* (ZnBr2)2(g) → 2 ZnBr2(g): r²SCAN-D4//ωB97X-D3(BJ) (remark: not checked against measurements) bond dissociation energy at 0 K 0.93 eV
* gas-phase dissociation Al(allyl)Me2 → Al(allyl)Me + CH3: CCSD(T)//ωB97X-D3(BJ) (remark: not checked against measurements) bond dissociation energy at 0 K 3.42 eV
* gas-phase dissociation BMe2(NCO) → BMe(NCO) + CH3: ωB97M-V//ωB97X-D3(BJ) (remark: not checked against measurements) bond dissociation energy at 0 K 4.45 eV
* the gas-phase dissociation GeClI2 → GeI2 + Cl: r²SCAN-D4//ωB97X-D3(BJ) (remark: not checked against measurements) bond dissociation energy at 0 K 2.38 eV
* gas-phase dissociation AlMe(NH2)2 → AlMe(NH2) + NH2: CCSD(T)//ωB97X-D3(BJ) (remark: not checked against measurements) bond dissociation energy at 0 K 4.63 eV
* gas-phase dissociation ZnH(OEt) → Zn(OEt) + H: r²SCAN-D4//ωB97X-D3(BJ) (remark: not checked against measurements) bond dissociation energy at 0 K 3.37 eV
* the gas-phase dissociation SnCl2Br2 → SnCl2Br + Br: r²SCAN-D4//ωB97X-D3(BJ) (remark: not checked against measurements) bond dissociation energy at 0 K 2.94 eV
* gas-phase dissociation cyclohexene → C6H9 (SMILES [CH]1C=CCCC1) + H: ωB97M-V//ωB97X-D3(BJ) (remark: not checked against measurements) bond dissociation energy at 0 K 3.53 eV